An H atom (neighbours In at 1.83 Å (which has 5 O), In at 1.90 Å (5 O); nearest O at 2.40 and 2.44 Å) at interstitial H (charge -1; as H on metal; nearest metals In at 1.8 Å, In at 1.9 Å, Zn at 3.0 Å, In at 3.2 Å and Ga at 3.2 Å) in amorphous In-Ga-Zn-O (In:Ga:Zn = 3:2:1) was studied in LAK on r2SCAN geometries (remark: such values missed their lab check, which had only other elements; a learned potential made the glass; usually not the lowest form at this charge; includes a lasting rearrangement of the glass), where its nuclear quadrupole coupling constant C_Q of ²H equals 0.085 MHz and its quadrupole asymmetry parameter η equals 0.02.
Within r²SCAN, an H atom (of a hydroxyl; nearest O at 0.976 and 3.00 Å; its O has Zn at 1.98 Å (which has 4 O), Zn at 2.10 Å (3 O), In at 2.44 Å (5 O); H at 1.71 Å) at two interstitial H from a split H2 (charge 0; as one H on metal and a hydroxyl; the metals nearest to either H are In at 1.7 Å, Zn at 2.4 Å, Zn at 2.4 Å, In at 2.8 Å and Zn at 3.4 Å) in low-density a-InGaZnO$_{4}$ (ρ = 4.75 g/cm³) (remark: such values missed their lab check, which had only other elements; a learned potential made the glass; the structure isn't a minimum in HSE06) is found to have a nuclear quadrupole coupling constant C_Q of ²H of 0.269 MHz and a quadrupole asymmetry parameter η of 0.04.
Within HSE06 on r2SCAN geometries, an H atom (neighbours Zn at 1.56 Å (which has 3 O); nearest O at 2.53 and 2.81 Å) at an O vacancy holding two H (charge 0; as two H on metals; the missing O was bonded to 3 In and 1 Zn; nearest metals In at 2.0 Å, In at 2.1 Å, Zn at 2.5 Å, In at 2.6 Å and Zn at 3.2 Å) in amorphous In-Ga-Zn-O (In:Ga:Zn = 2:1:3) (remark: such values missed their lab check, which had only other elements; a learned potential made the glass) is found to have a nuclear quadrupole coupling constant C_Q of ²H of 0.069 MHz and a quadrupole asymmetry parameter η of 0.03.
An H atom (neighbours Ga at 1.61 Å (which has 4 O), Zn at 1.78 Å (3 O); nearest O at 2.26 and 2.57 Å) at an O vacancy with one H 3.8 Å away (charge -1; as H on metal; the missing O was bonded to 1 Ga and 2 Zn; the metals nearest to the vacant site are In at 1.6 Å, In at 1.8 Å, Zn at 1.9 Å, Zn at 3.5 Å and In at 3.6 Å) in amorphous In-Ga-Zn-O (In:Ga:Zn = 5:1:3) was studied in r²SCAN (remark: such values missed their lab check, which had only other elements; a learned potential made the glass; it may ionize in a larger cell; metals trap two of the electrons, and in HSE06 such forms are almost never as stable as charge +1), where its nuclear quadrupole coupling constant C_Q of ²H equals 0.081 MHz and its quadrupole asymmetry parameter η equals 0.25.
An H atom (of a hydroxyl; nearest O at 0.973 and 1.93 Å; its O has In at 2.26 Å (which has 6 O), In at 2.37 Å (6 O), In at 2.39 Å (5 O)) at interstitial H (charge -1; as a hydroxyl; nearest metals Zn at 2.6 Å, In at 2.7 Å, Ga at 2.8 Å, In at 2.9 Å and In at 2.9 Å) in amorphous In-Ga-Zn-O (In:Ga:Zn = 5:1:6) was studied in HSE06 on r2SCAN geometries (remark: such values missed their lab check, which had only other elements; a learned potential made the glass; it may ionize in a larger cell; metals trap two of the electrons, and in HSE06 such forms are almost never as stable as charge +1), where its nuclear quadrupole coupling constant C_Q of ²H equals 0.274 MHz and its quadrupole asymmetry parameter η equals 0.01.
An H atom (neighbours Zn at 1.63 Å (which has 3 O), Zn at 1.68 Å (3 O); nearest O at 2.86 and 2.86 Å) at an O vacancy holding one H (charge +1; as H on metal; the missing O was bonded to 1 Ga and 2 Zn; nearest metals Zn at 1.7 Å, Zn at 1.9 Å, Ga at 2.4 Å, Zn at 2.8 Å and Zn at 2.8 Å) in Ga-Zn-O in the amorphous phase (Ga:Zn at. ratio 1:5) was studied in r²SCAN (remark: such values missed their lab check, which had only other elements; a learned potential made the glass), where its nuclear quadrupole coupling constant C_Q of ²H equals 0.065 MHz and its quadrupole asymmetry parameter η equals 0.43.
Within LAK on r2SCAN geometries, an H atom (neighbours In at 1.89 Å (which has 5 O), In at 2.12 Å (5 O), In at 2.44 Å (5 O); nearest O at 2.75 and 2.76 Å) at an O vacancy holding one H (charge +1; as H on metal; the missing O was bonded to 4 In; nearest metals In at 2.0 Å, In at 2.2 Å, In at 2.3 Å, In at 2.6 Å and In at 3.6 Å) in In-Ga-O in the amorphous phase (In:Ga at. ratio 2:1) (remark: such values missed their lab check, which had only other elements; a learned potential made the glass) is found to have a nuclear quadrupole coupling constant C_Q of ²H of 0.045 MHz and a quadrupole asymmetry parameter η of 0.37.
An H atom (neighbours Ga at 1.86 Å (which has 4 O), In at 1.96 Å (5 O), In at 2.20 Å (5 O); nearest O at 2.46 and 2.52 Å) at an O vacancy holding two H (charge +2; as one H on metal and a hydroxyl; the missing O was bonded to 3 In and 1 Ga; nearest metals Ga at 2.0 Å, In at 2.1 Å, In at 2.2 Å, In at 2.4 Å and In at 3.6 Å) in In-Ga-O in the amorphous phase (In:Ga at. ratio 3:1) was studied in r²SCAN (remark: such values missed their lab check, which had only other elements; a learned potential made the glass), where its nuclear quadrupole coupling constant C_Q of ²H equals -0.025 MHz and its quadrupole asymmetry parameter η equals 0.79.
An H atom (of a hydroxyl; nearest O at 0.980 and 2.31 Å; its O has Ga at 1.91 Å (which has 4 O), Zn at 2.06 Å (4 O), Zn at 2.15 Å (4 O)) at interstitial H (charge -1; as a hydroxyl; nearest metals Ga at 2.4 Å, Zn at 2.4 Å, Zn at 2.5 Å, Zn at 2.6 Å and Zn at 2.7 Å) in Ga-Zn-O in the amorphous phase (Ga:Zn at. ratio 1:2) was studied in LAK on r2SCAN geometries (remark: such values missed their lab check, which had only other elements; a learned potential made the glass; metals trap two of the electrons, and in HSE06 such forms are almost never as stable as charge +1), where its nuclear quadrupole coupling constant C_Q of ²H equals 0.254 MHz and its quadrupole asymmetry parameter η equals 0.06.
Within r²SCAN, an H atom (neighbours Ga at 1.56 Å (which has 3 O), In at 2.29 Å (5 O); nearest O at 2.69 and 2.73 Å) at an O vacancy holding one H (charge +1; as H on metal; the missing O was bonded to 1 In and 2 Ga; nearest metals Ga at 1.8 Å, In at 2.3 Å, Ga at 3.0 Å, Ga at 3.6 Å and Ga at 3.7 Å) in In-Ga-O in the amorphous phase (In:Ga at. ratio 1:5) (remark: such values missed their lab check, which had only other elements; a learned potential made the glass; includes a lasting rearrangement of the glass) is found to have a nuclear quadrupole coupling constant C_Q of ²H of 0.080 MHz and a quadrupole asymmetry parameter η of 0.13.
An H atom (neighbours Ga at 1.60 Å (which has 3 O), In at 1.94 Å (5 O); nearest O at 2.62 and 2.62 Å) at an O vacancy holding one H (charge +1; as H on metal; the missing O was bonded to 1 In and 2 Ga; nearest metals Ga at 1.7 Å, In at 2.0 Å, Ga at 2.6 Å, Ga at 3.3 Å and In at 3.4 Å) in In-Ga-O in the amorphous phase (In:Ga at. ratio 1:2) was studied in LAK on r2SCAN geometries (remark: such values missed their lab check, which had only other elements; a learned potential made the glass), where its nuclear quadrupole coupling constant C_Q of ²H equals 0.101 MHz and its quadrupole asymmetry parameter η equals 0.11.
An H atom (neighbours Zn at 1.66 Å (which has 3 O), Zn at 1.67 Å (3 O); nearest O at 2.82 and 2.94 Å) at an O vacancy holding two H (charge 0; as two H on metals; the missing O was bonded to 4 Zn; nearest metals Zn at 1.8 Å, Zn at 2.1 Å, Zn at 2.4 Å, Zn at 2.8 Å and Ga at 3.4 Å) in amorphous In-Ga-Zn-O (In:Ga:Zn = 1:3:6) was studied in r²SCAN (remark: such values missed their lab check, which had only other elements; a learned potential made the glass), where its nuclear quadrupole coupling constant C_Q of ²H equals 0.064 MHz and its quadrupole asymmetry parameter η equals 0.46.
Within LAK on r2SCAN geometries, an H atom (neighbours Zn at 1.63 Å (which has 3 O), In at 1.87 Å (5 O); nearest O at 2.48 and 2.49 Å) at interstitial H (charge -1; as H on metal; nearest metals Zn at 1.6 Å, In at 1.9 Å, Ga at 2.5 Å, Ga at 3.0 Å and Ga at 3.4 Å) in amorphous In-Ga-Zn oxide (In:Ga:Zn = 1:1:2) (remark: such values missed their lab check, which had only other elements; a learned potential made the glass; usually not the lowest form at this charge; includes a lasting rearrangement of the glass) is found to have a nuclear quadrupole coupling constant C_Q of ²H of 0.073 MHz and a quadrupole asymmetry parameter η of 0.25.
An H atom (neighbours Ga at 1.60 Å (which has 3 O), Zn at 1.82 Å (3 O); nearest O at 2.54 and 2.64 Å) at an O vacancy with one H 2.2 Å away (charge -1; as H on metal; the missing O was bonded to 3 Ga; the metals nearest to the vacant site are Ga at 1.6 Å, Ga at 1.6 Å, Ga at 2.5 Å, Ga at 3.2 Å and Ga at 3.3 Å) in amorphous In-Ga-Zn-O (In:Ga:Zn = 1:3:2) was studied in r²SCAN (remark: such values missed their lab check, which had only other elements; a learned potential made the glass; metals trap two of the electrons, and in HSE06 such forms are almost never as stable as charge +1), where its nuclear quadrupole coupling constant C_Q of ²H equals 0.072 MHz and its quadrupole asymmetry parameter η equals 0.32.
Within LAK on r2SCAN geometries, an H atom (of a hydroxyl; nearest O at 0.994 and 1.81 Å; its O has Ga at 2.03 Å (which has 5 O), Zn at 2.04 Å (4 O), In at 2.16 Å (6 O)) at interstitial H (charge +1; as a hydroxyl; nearest metals Zn at 2.4 Å, Ga at 2.5 Å, In at 2.7 Å, Zn at 2.8 Å and Zn at 2.9 Å) in amorphous In-Ga-Zn-O (In:Ga:Zn = 1:2:1) (remark: such values missed their lab check, which had only other elements; a learned potential made the glass) is found to have a nuclear quadrupole coupling constant C_Q of ²H of 0.208 MHz and a quadrupole asymmetry parameter η of 0.01.
Within HSE06 on r2SCAN geometries, an H atom (of a hydroxyl; nearest O at 0.968 and 2.68 Å; its O has Ga at 1.89 Å (which has 4 O), Ga at 1.94 Å (4 O)) at interstitial H (charge +1; as a hydroxyl; nearest metals Ga at 2.5 Å, Ga at 2.6 Å, Ga at 3.1 Å, Ga at 3.4 Å and Ga at 3.5 Å) in Ga-Zn-O in the amorphous phase (Ga:Zn at. ratio 5:1) (remark: such values missed their lab check, which had only other elements; a learned potential made the glass) is found to have a nuclear quadrupole coupling constant C_Q of ²H of 0.293 MHz and a quadrupole asymmetry parameter η of 0.09.
Within LAK on r2SCAN geometries, an H atom (neighbours Ga at 1.76 Å (which has 5 O), In at 1.88 Å (4 O); nearest O at 2.47 and 2.50 Å) at interstitial H (charge -1; as H on metal; nearest metals Ga at 1.8 Å, In at 1.9 Å, Zn at 3.0 Å, In at 3.4 Å and In at 3.4 Å) in amorphous In-Ga-Zn-O (In:Ga:Zn = 3:1:1) (remark: such values missed their lab check, which had only other elements; a learned potential made the glass; usually not the lowest form at this charge) is found to have a nuclear quadrupole coupling constant C_Q of ²H of 0.063 MHz and a quadrupole asymmetry parameter η of 0.23.
Within LAK on r2SCAN geometries, an H atom (of a hydroxyl; nearest O at 0.994 and 1.66 Å; its O has Zn at 1.99 Å (which has 5 O), Zn at 2.03 Å (4 O), In at 2.57 Å (4 O)) at interstitial H (charge -1; as a hydroxyl; nearest metals Zn at 2.4 Å, Zn at 2.4 Å, Zn at 2.7 Å, Zn at 2.7 Å and Zn at 3.0 Å) in In-Zn-O in the amorphous phase (In:Zn at. ratio 1:5) (remark: such values missed their lab check, which had only other elements; a learned potential made the glass; it may ionize in a larger cell; metals trap two of the electrons, and in HSE06 such forms are almost never as stable as charge +1; includes a lasting rearrangement of the glass) is found to have a nuclear quadrupole coupling constant C_Q of ²H of 0.204 MHz and a quadrupole asymmetry parameter η of 0.08.
Within HSE06 on r2SCAN geometries, an H atom (neighbours In at 1.79 Å (which has 4 O), In at 2.06 Å (5 O); nearest O at 2.47 and 2.64 Å) at interstitial H (charge -1; as H on metal; nearest metals In at 1.8 Å, In at 2.1 Å, Ga at 2.7 Å, Ga at 2.8 Å and In at 3.2 Å) in amorphous In-Ga-Zn-O (In:Ga:Zn = 2:3:1) (remark: such values missed their lab check, which had only other elements; a learned potential made the glass; the structure isn't a minimum in HSE06; usually not the lowest form at this charge; includes a lasting rearrangement of the glass) is found to have a nuclear quadrupole coupling constant C_Q of ²H of 0.057 MHz and a quadrupole asymmetry parameter η of 0.34.
An H atom (of a hydroxyl; nearest O at 0.976 and 2.02 Å; its O has In at 2.20 Å (which has 4 O), Zn at 2.30 Å (5 O), In at 2.37 Å (6 O)) at interstitial H (charge -1; as a hydroxyl; nearest metals Ga at 2.7 Å, Zn at 2.7 Å, In at 2.8 Å, In at 3.0 Å and In at 3.2 Å) in amorphous In-Ga-Zn oxide (In:Ga:Zn = 10:1:1) was studied in r²SCAN (remark: such values missed their lab check, which had only other elements; a learned potential made the glass; it may ionize in a larger cell; metals trap two of the electrons, and in HSE06 such forms are almost never as stable as charge +1; includes a lasting rearrangement of the glass), where its nuclear quadrupole coupling constant C_Q of ²H equals 0.265 MHz and its quadrupole asymmetry parameter η equals 0.02.
Within r²SCAN, an H atom (of a hydroxyl; nearest O at 0.974 and 1.99 Å; its O has In at 2.19 Å (which has 6 O), In at 2.22 Å (6 O)) at interstitial H (charge -1; as a hydroxyl; nearest metals Zn at 2.6 Å, Zn at 2.6 Å, In at 2.7 Å, In at 2.7 Å and Zn at 3.0 Å) in In-Zn-O in the amorphous phase (In:Zn at. ratio 1:1) (remark: such values missed their lab check, which had only other elements; a learned potential made the glass; it may ionize in a larger cell; metals trap two of the electrons, and in HSE06 such forms are almost never as stable as charge +1; includes a lasting rearrangement of the glass) is found to have a nuclear quadrupole coupling constant C_Q of ²H of 0.267 MHz and a quadrupole asymmetry parameter η of 0.10.
Within HSE06 on r2SCAN geometries, an H atom (neighbours In at 1.92 Å (which has 5 O), In at 1.95 Å (4 O); nearest O at 2.67 and 2.70 Å) at an O vacancy holding one H (charge -1; as H on metal; the missing O was bonded to 3 In; nearest metals In at 1.7 Å, In at 1.9 Å, In at 2.2 Å, In at 3.3 Å and In at 3.7 Å) in amorphous In-Zn oxide (In:Zn = 2:1) (remark: such values missed their lab check, which had only other elements; a learned potential made the glass; it may ionize in a larger cell; metals trap two of the electrons, and in HSE06 such forms are almost never as stable as charge +1) is found to have a nuclear quadrupole coupling constant C_Q of ²H of -0.033 MHz and a quadrupole asymmetry parameter η of 0.88.
Within r²SCAN, an H atom (of a hydroxyl; nearest O at 0.966 and 2.23 Å; its O has Zn at 2.01 Å (which has 4 O), Ga at 2.01 Å (5 O)) at interstitial H (charge +1; as a hydroxyl; nearest metals Ga at 2.4 Å, Ga at 2.4 Å, Zn at 2.4 Å, Ga at 2.8 Å and Zn at 3.1 Å) in amorphous In-Ga-Zn oxide (In:Ga:Zn = 1:4:1) (remark: such values missed their lab check, which had only other elements; a learned potential made the glass) is found to have a nuclear quadrupole coupling constant C_Q of ²H of 0.304 MHz and a quadrupole asymmetry parameter η of 0.04.
An H atom (neighbours In at 1.84 Å (which has 4 O), In at 2.18 Å (5 O); nearest O at 2.68 and 2.69 Å) at an O vacancy with one H 2.5 Å away (charge -1; as H on metal; the missing O was bonded to 3 In; the metals nearest to the vacant site are In at 1.7 Å, In at 2.0 Å, In at 2.5 Å, In at 3.3 Å and In at 4.0 Å) in In$_{2}$O$_{3}$ in the amorphous state was studied in LAK on r2SCAN geometries (remark: such values missed their lab check, which had only other elements; a learned potential made the glass; it may ionize in a larger cell; metals trap two of the electrons, and in HSE06 such forms are almost never as stable as charge +1), where its nuclear quadrupole coupling constant C_Q of ²H equals 0.038 MHz and its quadrupole asymmetry parameter η equals 0.49.